With r2SCAN+rVV10, we obtain for ZrCl4 adsorbed on AlN(10-10), with one F on each top Al and one H on each top N (coverage 1.08 per nm², intact) a min. d(Zr–F), adsorbate Zr to surface F of 2.34 angstrom, a shortest H···Cl hydrogen-bond distance (surface N-H donor) of 2.42 angstrom and a largest change in Zr–Cl bond distance upon adsorption of 0.120 angstrom. With r2SCAN+rVV10, we obtain for ZrCp(NMe2)3 adsorbed on fluorinated β-Ga2O3(010), with 2.9 terminal F and 8.7 bridging F per nm² (not dissociated, surface concentration 0.73E14 cm-2) (remark: the surface is metastable, as it has a lower form; a bond of the surface opens) a min. d(Zr–F), adsorbate Zr to surface F of 2.17 angstrom, a min. d(N–Ga), adsorbate N to surface Ga of 2.01 angstrom, a largest change in Zr–N bond distance upon adsorption of 0.276 angstrom, a largest change in Zr–C bond distance upon adsorption of -0.081 angstrom and a largest change in C–N bond distance upon adsorption of 0.054 angstrom.